Calculated properties

Calculations on Cs₂HgTe₂ (I4/mmm) with HSE06 yield an onset of strong absorption (10 per μm) of 3.622 eV, a reflectance at 589 nm of 11.82 %, a refractive index at 589 nm of 2.048, an extinction coefficient at 589 nm of 0.000, a refractive index at 193 nm of 1.718 and an extinction coefficient at 193 nm of 1.046.
Calculations on YAgF₄ (P4/mmm) with TASK yield an onset of strong absorption (10 per μm) of 8.122 eV, a reflectance at 589 nm of 3.682 %, a refractive index at 589 nm of 1.475, an extinction coefficient at 589 nm of 0.000, a refractive index at 193 nm of 1.603 and an extinction coefficient at 193 nm of 0.025.
With HSE06, we obtain for NaAgGa₂O₄ (R3̄m) (2/2 SL) an onset of strong absorption (10 per μm) of 4.222 eV, a reflectance at 589 nm of 13.49 %, a refractive index at 589 nm of 2.161, an extinction coefficient at 589 nm of 0.000, a refractive index at 193 nm of 1.873 and an extinction coefficient at 193 nm of 1.369.
With PBEsol, we obtain for CaBiO2I (I4mm) an onset of strong absorption (10 per μm) of 2.908 eV, a reflectance at 589 nm of 22.05 %, a refractive index at 589 nm of 2.770, an extinction coefficient at 589 nm of 0.000, a refractive index at 193 nm of 1.727 and an extinction coefficient at 193 nm of 1.772.